Calculated properties

[HSE06] regular N atom (as a self-trapping site) near the interface of SiO2 on Si3N4, 3-coordinated site (all Si) in amorphous Si3N4, 3.1 Å away from interface 1 (remark: one site in one model): net spin magnetic moment in charge state 0 = 0.00 Bohr magnetons
[r²SCAN] antipolar orthorhombic Pbca HfO2 with a gadolinium cation fraction of 12.5% and a compensating oxygen-vacancy concentration of 3.12% of O sites, epitaxial constraint: polar phase (111), biaxial strain -2%, orientation of lowest energy for this phase, 1 SQS, Hf28Gd4O62 (remark: not checked against measurements): shortest edge length of the pseudo-cubic unit cell = 5.060 Å, median of the three pseudocubic lattice parameters = 5.106 Å, longest pseudocubic axis = 5.205 Å
[rev-vdW-DF2 on r2SCAN+rVV10 geometries] single Pb atom adsorbed on a free-standing 1H-MoS2 monolayer containing one substitutional Re at one Mo site (remark: not checked against measurements; assumes that the spin changes freely): E_b for penetration through the sheet, from the landing site = 6.27 eV
[LDA] antipolar Pbca-ZrO2 with 3.12% of the host cations replaced by silicon and 3.12% by titanium, zero pressure, one Zr30SiTiO64 SQS (remark: not checked against measurements; the polar phase is strongly distorted): relative energy with respect to the ferroelectric Pca2_1 phase = -4.5 meV per formula unit
[r²SCAN] amorphous indium gallium zinc oxide with an atomic ratio of In:Ga:Zn = 2:1:3, O atom (neighbours Zn at 1.92 Å (which has 4 O), Ga at 2.07 Å (5 O), Zn at 2.24 Å (5 O), In at 2.30 Å (5 O), In at 2.34 Å (5 O); 2.88 Å from the defect) at an O vacancy (charge +2; the missing O was bonded to 3 In and 1 Zn; nearest metals In at 2.3 Å, In at 2.3 Å, In at 2.4 Å, Zn at 2.8 Å and Zn at 3.3 Å) (remark: not checked against measurements; a learned potential made the glass; without the cell's charged background, about 0.2 eV higher per unit of positive charge; with the core hole its sign may differ): initial-state O 1s core-level shift (CLS) from the mean O binding energy in the defect-free film = 0.50 eV, defect-induced initial-state shift in the O 1s binding energy of the same atom = 0.37 eV
[r2SCAN-D4/SMD//B3LYP-D4] reaction of H3O⁺(aq) with the SiO2 model cluster Si(OH)3-OSi(OH)3 that hydrolyzes the Si–O bond, 6 additional explicit water molecules, 1 M etchant, associative mechanism (remark: this method missed its lab check; probably too high, as the hydronium must stay beside the bond): Gibbs free energy of association of the separated reactants into the reactant complex at 25 °C = 0.2 kJ/mol, ΔG_IM relative to the sum of the isolated reactants (adduct intermediate, T = 25 °C) = 46.9 kJ/mol, free energy at 25 °C of the transition state TS2 for Si–O cleavage with 2-fold H transfer relative to the reactants at infinite separation = 68.9 kJ/mol, relative Gibbs energy of the post-reaction complex (25 °C, separated reactants as zero) = 18.3 kJ/mol
[r2SCAN+rVV10] fluorinated m-ZrO2 (-111) surface with 18.0 F per nm², etch step HF(g) → F (on 1 Zr) + H (on 1 O), with the surface's Zr-F and Zr-F formed, and O-Zr and Zr-F parted (HF splitting its H-F bond, starting over Zr and O), cell area 1.33 nm² (remark: the saddle covers only a later part of the step; the surface is metastable, as it has a lower form): zero-point contribution to the activation barrier measured from the adsorbed reactant = -0.07 eV, zero-point vibrational energy (ZPVE) contribution to the transition state energy relative to isolated reactants = 0.00 eV
[ωB97M-V/C-PCM//B3LYP-D4] the aqueous cleavage of the Sn-O bond of Sn(OH)3-OSn(OH)3 (a cluster model of SnO2) by HF2⁻, 4 further explicit waters, etchant at 1 mol/L, a path on which the metal first binds the new group (remark: this method missed its lab check; the metal has fewer neighbors than in many solids, so may react far more easily than its film; the metal may hold too few waters; ωB97M-V's barriers on metals are below measured ones; forms with a further bridge, which can be much lower, were left out): activation free energy at 25 °C (largest rise from the reactants or any earlier minimum) = 49.7 kJ/mol, log10 of the reaction rate per bond in 1/s from the Eyring equation at 25 °C with 1 M etchant = 4.1
[r2SCAN+rVV10//rev-vdW-DF2] the reaction PtI* → Pt* + I* on Pt(111) (remark: the same calculation in rev-vdW-DF2 missed its lab check): E_a from the adsorbed reactant = 0.36 eV
[DD-PBE0 on HSE06 geometries] AlN, Be-for-Al substitution next to a Zr-for-Al substitution (Be_{Al}–Zr_{Al}), charge +1, spin 1/2, about C1 symmetry, nucleus: Zr with 5 N at 2.02 to 2.90 Å, part of the defect, 3.79 Å from the atom with the most spin (remark: the isotropic part lacks core polarization): ⁹¹Zr anisotropic hyperfine coupling constant b (A∥ = a + 2b) = -0.21 MHz
[r2SCAN on r2SCAN+rVV10 geometries] bare Al(111), surface Al atom (bonded to 8 Al, and to Sn of the adsorbate; 0.1 Å above the adsorbate-free surface's top heavy atom; one of 2 alike) beside reacted Sn(NMe2)4 (split into C6H18N3Sn (on Al) and C2H6N (on Al)), coverage 0.91 per nm² (remark: other products may be lower): ground-state partial charge on Al from Bader analysis = 0.18 e, Bader atomic charge q(Al) in the core-hole final state, hole charge counted = -1.35 e, highest minus lowest initial-state Al 2p3/2 core-level shift (CLS) among like atoms = 0.10 eV
[DD-RSH-CAM] Al2SbAs (P-4m2), interstitial F, an ordered alloy (remark: not converged with the cell's size; a lower state may be missing; a charge may not be stable; this method missed its lab check on levels): zero-phonon line (ZPL) for electron capture at q = 0 = 1.01 eV, lattice relaxation energy for electron capture by the 0 charge state = 0.21 eV, mean phonon energy of the q → q − 1 electron-capture transition with q = 0 = 39 meV, classical barrier for electron capture by multiphonon emission at a center of charge 0 = 0.74 eV, emission peak energy for radiative electron capture in charge state 0 = 0.80 eV, emission linewidth at 300 K for electron capture by the 0 charge state = 0.27 eV
[HSE06 + a hydrogenic model with r2SCAN's band mass] GaAlSb2 (P-4m2), Cu interstitial defect (Cu_{i}), ordered phase of the alloy (remark: a lower state may be missing; spin-orbit coupling matters here, and is left out; not converged with the cell's size; less sure for a partly filled d or f shell; this method missed its lab check): transition level ε(+1/0) measured from the VBM = 1.08 eV, transition level ε(+1/0) measured down from the CBM = 0.01 eV
[r2SCAN+rVV10 on r2SCAN geometries] one Be interstitial in FSG (SiOF) with 7% F, q = +1 e, Fermi level in mid-gap, arithmetic mean over the global-minimum sites of the cells (remark: not checked against measurements; the glass is a bond-switching model): solution energy referenced to bulk Be = 1.66 eV, solution energy relative to a free beryllium atom = -2.22 eV
[RPBE] F at the coincidence interface of Cu(111) with Ta-terminated rock-salt TaN(111), one solute atom per 0.72 nm², matched at 13:9 surface cells, rotated by 13.9°, TaN strained by -2.3% and -2.3% (remark: the same calculation in r2SCAN missed its lab check; an idealized interface, with no sites tried inside the TaN; the partner has distorted; the conductor would break within itself first): ΔW_sep per solute atom (Rice-Wang), solute on the TaN fracture surface, negative for embrittlement = -2.67 eV
[HSE06] missing oxygen atom with 2 added hydrogen atoms near the interface of o-HfO2(100) on a-SiO2, depth into orthorhombic HfO2 from interface 1: 0.7 Å (remark: one site in one model; a metastable level; the passivant doesn't stay bonded at the defect; its depth differs with its charge; this method missed its lab check): thermodynamic transition level (+4/+3) with respect to the valence band maximum of orthorhombic HfO2 = 3.60 eV, thermodynamic transition level (+3/+2) with respect to the valence band maximum of orthorhombic HfO2 = 1.40 eV
[HSE06 on r2SCAN geometries] additional tantalum atom in the amorphous Si2N2O matrix, averaged over the lowest-energy site in each cell (remark: not checked against measurements; a learned potential made the glass; the guest binds to a flaw of the glass in some cells): transition level ε(+3/+2) measured from the VBM = 0.75 eV, transition level ε(+2/+1) measured from the VBM = 1.34 eV, transition level ε(+1/0) measured from the VBM = 2.58 eV
[rev-vdW-DF2] alpha-cristobalite SiO2 (101) surface carrying 4.9 × 10¹⁴ single silanols/cm², band of the antisymmetric deformation of CH3 bonded to C (4 modes per cell) at the reacting site after the step O-H* + Hf(MeCp)2Me(OMe) → O-Hf(MeCp)2Me* + MeOH, 1.6 nm² surface cell (remark: not checked against measurements; the product may have lower forms): IR band intensity per simulation cell (electric field along the surface normal) = 13 km/mol
[binary-encounter-Bethe (BEB) theory on G0W0 levels//ωB97X-D3(BJ)] gaseous SiH2(tBu), name: (tert-butyl)dihydridosilicon (remark: not checked against measurements): total electron-impact ionization cross section at 10 eV = 0.294 Å², total electron-impact ionization cross section at 12 eV = 0.799 Å², total electron-impact ionization cross section at 15 eV = 2.56 Å², total electron-impact ionization cross section at 20 eV = 6.45 Å², total electron-impact ionization cross section at 30 eV = 11.8 Å², total electron-impact ionization cross section at 50 eV = 15.7 Å²
[r²SCAN] amorphous indium gallium zinc oxide with an atomic ratio of In:Ga:Zn = 3:2:1, O atom (bonded to 1 In and 2 Ga; 3.90 Å from the defect) at interstitial H (charge +1; as a hydroxyl; nearest metals In at 2.6 Å, In at 2.7 Å, In at 2.7 Å, Ga at 2.8 Å and In at 3.0 Å) (remark: not checked against measurements; a learned potential made the glass; without the cell's charged background, about 0.2 eV higher per unit of positive charge; with the core hole its sign may differ): initial-state O 1s core-level shift (CLS) from the mean O binding energy in the defect-free film = 0.39 eV, defect-induced initial-state shift in the O 1s binding energy of the same atom = 0.01 eV
[LDA] rutile TiO2 with 1 Ti replaced by Al and 1 interstitial hydrogen in a supercell of 8 formula units, lowest-energy config. found, fully strained (101) epi film on IrO2, SG P1 (remark: not checked against measurements; for one orientation of the dopants; the film keeps a shear from its dopants' order): in-plane film strain due to the basal lattice mismatch (positive if tensile) = -2.19 %, imposed in-plane lattice strain via the c-axis length (+ = tensile) = 7.76 %
[r2SCAN+rVV10] amorphous silicon oxycarbide with 9% C and no H (modelled as Si42C10O64), reaction Si-O + CH3OH → Si-OCH3 + H-O of one molecule with one Si-O bond, at one 1.66 Å bond picked as typical, with the attacked Si bonded to 3 O and 1 C, and the leaving O to 2 Si at an angle of 129° to the bond (remark: this method missed its lab check on reaction energies; the glass is a bond-switching model): Gibbs energy of reaction Δ_rG (25 °C, all partial pressures 1 bar) = 1.25 eV, Gibbs energy of reaction Δ_rG (400 °C, all partial pressures 1 bar) = 1.96 eV, Gibbs energy of reaction Δ_rG (900 °C, all partial pressures 1 bar) = 2.84 eV
[RPBE on rescaled PBEsol geometries] Co (P63/mmc), free-standing 1.19 nm thick (0001) film, 6 atomic layers, with 9.6 O atoms/nm² adsorbed in an ordered layer on the top face, 300 K, current along [11-20] (remark: not checked against measurements): width-normalised Sharvin conductance G_Sh/W = 13.0 G₀/nm, Sharvin conductance per unit cross section G_Sh/A = 0.828 ×10¹⁵ S/m², specific ballistic conductance (G/A) divided by its bulk value = 0.777, conductivity ratio σ/σ_bulk assuming equal, constant relaxation times = 0.560, majority-spin fraction of the ballistic conductance = 39 %
[r²SCAN] MgZn3Se4 (P-43m), W-for-Zn substitution (W_{Zn}), ordered phase of the alloy (remark: this charge state isn't settled): tungsten Bader net charge at a total defect charge of +2 = 1.38 e, tungsten Bader net charge at a total defect charge of +1 = 1.19 e, tungsten Bader net charge at a total defect charge of 0 = 0.95 e, tungsten Bader net charge at a total defect charge of -1 = 0.57 e